Computed values

Compound	Symmetry	Case	Theory	Volume [Å³/atom]
sodium indium iodide (NaIn$_4$I$_5$)	R$\bar{3}$m, No. 166	+3.6% (0001) biaxial strain	PET-OMat-S (machine-learned potential)	42.9